With r2SCAN + Boltzmann transport, we obtain for Lu2Ni2Al (space group Immm) (remark: this method missed its lab check) a phonon-limited electrical resistivity along a at 673 K of 26.0 μΩ-cm, a b-axis phonon-limited resistivity at 673 K of 108 μΩ-cm, a ρ_ph along the c axis at 673 K of 54.8 μΩ-cm and a direction-averaged phonon-limited resistivity at 673 K of 45.4 μΩ-cm. Calculations on LuAlSi (space group Cmcm) with RPBE + Boltzmann transport (remark: the same calculation in r2SCAN missed its lab check) yield a phonon-limited electrical resistivity along a at 673 K of 28.5 μΩ-cm, a b-axis phonon-limited resistivity at 673 K of 69.0 μΩ-cm, a ρ_ph along the c axis at 673 K of 37.6 μΩ-cm and a direction-averaged phonon-limited resistivity at 673 K of 39.4 μΩ-cm. With r2SCAN with spin–orbit coupling + Boltzmann transport, we obtain for WNi4 (space group I4/m) (remark: the same calculation in r2SCAN missed its lab check) a phonon-limited electrical resistivity along a at 673 K of 82.2 μΩ-cm, a ρ_ph along the c axis at 673 K of 47.0 μΩ-cm and a direction-averaged phonon-limited resistivity at 673 K of 65.8 μΩ-cm. Calculations on LiRh3 (space group Imm2) with r2SCAN + Boltzmann transport (remark: this method missed its lab check) yield a phonon-limited electrical resistivity along a at 673 K of 17.5 μΩ-cm, a b-axis phonon-limited resistivity at 673 K of 44.4 μΩ-cm, a ρ_ph along the c axis at 673 K of 28.0 μΩ-cm and a direction-averaged phonon-limited resistivity at 673 K of 26.0 μΩ-cm.